Calculated properties

Calculations on the band of the bend of OH bonded to Hf and Zr (the highest in wavenumber of 3 such; one mode per cell) at the reacting site after the step Zr-O-H* + HfCl4 → Zr-O-HfCl3* + HCl (earlier: ZrCl4 binds at O-H and loses Cl as HCl, then H2O replaces the grafted group's Cl with OH, releasing HCl (three times)) on OH-terminated α-cristobalite SiO2(101) with 4.9 single Si-OH groups per nm² (supercell cross-section 1.6 nm²) with r²SCAN+rVV10 (remark: not checked against measurements; the product may have lower forms) yield an IR intensity per cell with the field normal to the surface of 29 km/mol.

Calculations on the band of the torsion of SiH bonded to Si (mixed with the bend of H bonded to two Si; one mode per cell) at the reacting site after the step SiH2CH3* → SiH* + CH4(g) (at two bonded surface atoms (Si-SiH2CH3 and Si-H)) on (110)-oriented silicon with hydrogen surface termination outside the reaction site (supercell cross-section 1.3 nm²) with r²SCAN+rVV10 (remark: not checked against measurements; the product may have lower forms) yield an IR intensity per cell with the field normal to the surface of 1.3 km/mol.

Calculations on the band of the symmetric stretch of H bonded to Ru and Si (mixed with the antisymmetric stretch of H bonded to Ru and Si; 2 modes per cell) at the reacting site before the step Cl* + SiH3* → SiH3Cl (earlier: SiH3Cl dissociates at its bond to Cl) on bare Ru(0001) (1.0 nm² cell) with r²SCAN+rVV10 (remark: not checked against measurements) yield an IR intensity per cell with the field normal to the surface of 14 km/mol.

With rev-vdW-DF2, we obtain for the band of the antisymmetric deformation of CH3 bonded to N (the higher in wavenumber of 2 such; 2 modes per cell) at the reacting site before the step NMe2* + H* → HNMe2 (earlier: HNMe2 dissociates at a bond to H) on clean Ir(111) (supercell cross-section 1.0 nm²) (remark: not checked against measurements) an IR intensity per cell with the field normal to the surface of 3.1 km/mol.

With rev-vdW-DF2, we obtain for the band of the scissor of NH2 bonded to Hf and Si (mixed with the scissor of NH2 bonded to Hf; 3 modes per cell) at the reacting site before the step N-HfCl(NH2)2* + NH3 → N-Hf(NH2)3* + HCl (earlier: HfCl4 binds at N-H and loses Cl as HCl, then NH3 replaces the grafted group's Cl with NH2, releasing HCl (twice)) on β-phase Si3N4 (0001) surface with areal densities of 6.0 NH2/nm² and 6.0 NH/nm² (supercell cross-section 1.5 nm²) (remark: not checked against measurements) an IR intensity per cell with the field normal to the surface of 20 km/mol.

With r²SCAN+rVV10, we obtain for the band of the bend of OH bonded to Ga (the higher in wavenumber of 2 such; one mode per cell) at the reacting site before the step O-H* + MoO2Cl2 → O-MoO2Cl* + HCl on amorphous InGaZnO4 with 6.9 OH per nm² (1.2 nm² cell) (remark: not checked against measurements; one small patch, and a learned potential made the glass) an IR intensity per cell with the field normal to the surface of 19 km/mol.

Calculations on the band of the C-H stretch of CH bonded to two C and two Mo (the lower in wavenumber of 2 such; one mode per cell) at the reacting site after the step C5H5* → C5H4* + H* (earlier: Cp is adsorbed alone) on clean Mo(110) (supercell cross-section 1.1 nm²) with rev-vdW-DF2 (remark: not checked against measurements; the product may have lower forms) yield an IR intensity per cell with the field normal to the surface of 0.1 km/mol.

Calculations on the band of the wag of NH2 bonded to two Hf (mixed with the Mo-O stretch of O bonded to Hf and Mo; one mode per cell) at the reacting site after the step N-H* + MoO2Cl2 → N-MoO2Cl* + HCl on amine-functionalized monoclinic HfO2(001) (3.8 bridging NH2 per nm², 3.8 bridging OH per nm²) (supercell cross-section 1.1 nm²) with PBEsol (remark: not checked against measurements; the product may have lower forms) yield an IR intensity per cell with the field normal to the surface of 14 km/mol.